First-principles data

Ni8Si in I4/mmm
functional: r2SCAN meta-GGA
lowest plasmon: 17.24 eV

Ta3WB4 in Amm2
functional: r2SCAN meta-GGA
lowest plasmon: 22.90 eV
width of hyperbolic range: 0.00 eV

antiperovskite Mn3IrN
functional: r2SCAN meta-GGA
lowest plasmon: 20.17 eV

Pd3Pt3Sn2 in Pmmm
functional: r2SCAN meta-GGA
lowest plasmon: 21.70 eV